r2SCAN+rVV10 gives the band of the skeletal bend at Mo bonded to five C and O (mixed with the skeletal bend at C bonded to Mo and O; 2 modes per cell) at the reacting site after the step Mo(CO)6 → Mo(CO)5* + CO on (101)-oriented alpha-cristobalite SiO2 with 4.9 Q3 Si-OH surface sites per nm² (1.6 nm² cell) (remark: not checked against measurements; the product may have lower forms) an infrared intensity (per cell, field normal to the surface) of 35 km/mol.